DFT results

amorphous In-Ga-Zn-O (In:Ga:Zn = 2:1:1), O atom (neighbours Zn at 2.03 Å (which has 4 O), Zn at 2.03 Å (4 O), In at 2.13 Å (6 O), In at 2.25 Å (6 O)), quenched, defect-free, sample ID 4; LAK ΔSCF on r²SCAN geometries (remark: not checked against measurements; a learned potential made the glass); oxygen 1s core-level binding energy minus its mean value in the film without defects: -0.29 eV